[vdW-DF] rock-salt calcium telluride, -1% biaxial strain parallel to (111): energy relative to the unstrained cell = 1.240 meV/atom, mean in-plane stress, positive in tension = -0.635 GPa
[PBEsol] HfSiC2 [R3m], +1% biaxial strain in the (0001) plane, other dimensions held: energy relative to the unstrained cell = 2.794 meV/atom, mean in-plane stress, positive in tension = 3.726 GPa
[LDA] ScInAlN3 [P3m1], +2% uniaxial strain along [0001]: energy relative to the unstrained cell = 5.193 meV/atom, uniaxial stress, positive in tension = 8.336 GPa
[AM05] AlInN2 [P3m1, trigonal], -1.6% biaxial strain parallel to (0001): energy relative to the unstrained cell = 6.656 meV/atom, mean in-plane stress, positive in tension = -5.218 GPa
[LDA] AlBP2 [P3m1, trigonal], uniaxial [1-100] strain of +3%, laterally clamped: energy relative to the unstrained cell = 8.637 meV/atom, uniaxial stress, positive in tension = 5.817 GPa
[PET-MAD-S 1.6+D3(BJ) (machine-learned potential)] zinc-blende ZnO, +1.5% biaxial strain parallel to (001): energy relative to the unstrained cell = 1.515 meV/atom, mean in-plane stress, positive in tension = 1.282 GPa
[WC] lonsdaleite silicon, biaxially strained by +3% in the (10-10) plane, cell otherwise fixed: energy relative to the unstrained cell = 24.82 meV/atom, mean in-plane stress, positive in tension = 6.090 GPa
[GFN1-xTB (tight binding)] zinc-blende GaAs [F-43m], +1.5% biaxial strain in the (001) plane: energy relative to the unstrained cell = 2.688 meV/atom, mean in-plane stress, positive in tension = 1.167 GPa
[PET-OMat-S (machine-learned potential)] KLiTe [P4/nmm, tetragonal], uniaxial [001] strain of +2%, laterally clamped: energy relative to the unstrained cell = 1.101 meV/atom, uniaxial stress, positive in tension = 0.559 GPa
[PBEsol+D3(BJ)] zinc-blende indium phosphide, biaxially strained by +1.5% in the (111) plane, cell otherwise fixed: energy relative to the unstrained cell = 5.690 meV/atom, mean in-plane stress, positive in tension = 2.463 GPa
[PET-MAD-S 1.6+D3(BJ) (machine-learned potential)] magnesite (magnesium carbonate) [R-3c, rhombohedral], +1% biaxial strain parallel to (0001): energy relative to the unstrained cell = 1.653 meV/atom, mean in-plane stress, positive in tension = 2.855 GPa
[PBE+D3(BJ)] rock-salt NaCl [Fm-3m], +1.6% uniaxial strain along [110], other dimensions held: energy relative to the unstrained cell = 0.834 meV/atom, uniaxial stress, positive in tension = 0.742 GPa
[MACE-MPA-0 (machine-learned potential)] face-centered cubic platinum, +4.5% [110] uniaxial strain: energy relative to the unstrained cell = 8.346 meV/atom, uniaxial stress, positive in tension = 2.930 GPa
[r2SCAN] magnesium silicide (Mg2Si) [Fm-3m, cubic], +0.5% biaxial strain parallel to (110): energy relative to the unstrained cell = 0.463 meV/atom, mean in-plane stress, positive in tension = 0.700 GPa
[MACE-MPA-0 (machine-learned potential)] wurtzite BeO [P63mc], -1.5% biaxial strain in the (0001) plane, other dimensions held: energy relative to the unstrained cell = 5.193 meV/atom, mean in-plane stress, positive in tension = -8.165 GPa
[PBEsol+D3(BJ)] Al2As3B [P3m1, trigonal], strained +2.4% in shear between [1-100] and [0001]: energy relative to the unstrained cell = 1.325 meV/atom, shear stress = 0.907 GPa
[SevenNet-l3i5 (machine-learned potential)] Ni3CdN [Pm-3m], +3% biaxial strain in the (001) plane, other dimensions held: energy relative to the unstrained cell = 21.74 meV/atom, mean in-plane stress, positive in tension = 9.382 GPa
[RPBE] α-aluminum, +1% biaxial strain parallel to (110) (remark: doubtful: the k-mesh, or the interpolation on it, may be too coarse): energy relative to the unstrained cell = 1.136 meV/atom, mean in-plane stress, positive in tension = 1.449 GPa
[MACE-MPA-0 (machine-learned potential)] zinc germanium nitride (ZnGeN2) [R-3m, rhombohedral], -1% biaxial strain parallel to (0001): energy relative to the unstrained cell = 2.865 meV/atom, mean in-plane stress, positive in tension = -4.609 GPa
[PBEsol+D3(BJ)] B3 aluminum phosphide, strained +3.6% in shear between [110] and [001]: energy relative to the unstrained cell = 4.875 meV/atom, shear stress = 2.171 GPa
[MACE-MPA-0 (machine-learned potential)] NiAs-type scandium monotelluride [P6_3/mmc, hexagonal], +1.2% [0001] uniaxial strain: energy relative to the unstrained cell = 0.445 meV/atom, uniaxial stress, positive in tension = 0.454 GPa
[r2SCAN] zinc-blende ZnS [F-43m, cubic], +1.2% biaxial strain parallel to (001): energy relative to the unstrained cell = 1.541 meV/atom, mean in-plane stress, positive in tension = 1.033 GPa
[PBE] zinc-blende aluminum arsenide [F-43m, cubic], +0.75% [111] uniaxial strain: energy relative to the unstrained cell = 0.506 meV/atom, uniaxial stress, positive in tension = 0.921 GPa
[revPBE] silver (Ag) [Fm-3m, cubic], -1.5% biaxial strain parallel to (001) (remark: doubtful: the k-mesh, or the interpolation on it, may be too coarse): energy relative to the unstrained cell = 1.377 meV/atom, mean in-plane stress, positive in tension = -1.181 GPa